At the ωB97X-D3(BJ) level, the Sn(OH)Cl···H2O precursor complex on the gas-phase protolysis pathway to Sn(OH)2 + HCl (multiplicity = 1) shows an entropy at 298 K and 1 bar relative to the separated reactants of -130.4 J/(mol K) and a total Hirshfeld charge on the first reactant's atoms of -0.15 e.
At the PBEsol on HSE06 geometries level, F on O's site next to Ti on Hf's site in HfO2 in Pca21 (charge +2, spin 1/2, on the O site with 3 Hf at a mean 2.10 Å, about C1 symmetry, nucleus: O with 1 Ti at 2.10 Å, 2 Hf at 2.16 to 2.33 Å and 1 O at 2.23 Å, with the most spin) (remark: the electron may be partly the host's own) shows an isotropic ¹⁷O hyperfine coupling a of -38.0 MHz, an axial ¹⁷O hyperfine coupling b (A∥ = a + 2b) of -74.8 MHz, a quadrupole coupling eQVzz/h of ¹⁷O of -6.28 MHz and a net spin on the atom (in its Voronoi cell) of 0.490 electrons.